Task: estimate the r2SCAN result for X1-Tb2SiO5.
Answer: crystal density 7.02 g cm⁻³ and decomposition energy (negative if stable) -37 meV/atom

Q: What does r2SCAN give for orthorhombic CaCuAs2 (space group Pnma)?
A: The crystal density is 5.28 g cm⁻³, the decomposition energy (negative if stable) is 28 meV/atom, the atomization energy per atom is 3.61 eV atom⁻¹ and the D(EF) is 0.50 per eV per atom.